DFT results

formula; case; method; remark; core-level Mo 3d5/2 binding energy (from the Fermi level, calibrated to one measured line) [eV]; core-level Mo 3d5/2 binding-energy shift (relative to the substrate's own line) [eV]
0.5 ML O(3-fold hollow)/Mo(110)-(2×1); "surface Mo atom (bonded to O and 10 Mo, and to Cl of the adsorbate; 1.1 Å below the adsorbate-free surface's top heavy atom; one of 4 alike) beside reacted TaCl5 (split into Cl4Ta (on Mo and O) and Cl (on Mo)), surface coverage 0.89 nm⁻²"; PBEsol ΔSCF on r²SCAN+rVV10 geometries; "its lab check passed, but had no case like this; other products may be lower"; 228.05; 0.15